Formula & Space group & Method & Formation energy per atom [eV/atom] \\
\hline
NaLaSb2 & P4/nmm & r2SCAN+rVV10 & -0.95 \\